Calculated properties

Compound & Case & Method & Remark & ⁶⁷Zn quadrupolar coupling constant C_Q [MHz] \\
\hline
amorphous phase of In-Ga-Zn-O with 3:1:2 cation stoichiometry & Zn atom (bonded to 4 O; 3.19 Å from the defect) at an O vacancy (charge +2; the missing O was bonded to 1 In and 2 Zn; nearest metals Zn at 2.2 Å, In at 2.6 Å, Zn at 2.9 Å, Zn at 3.2 Å and In at 3.2 Å) & LAK on r²SCAN geometries & such values missed their lab check; a learned potential made the glass & 29.6 \\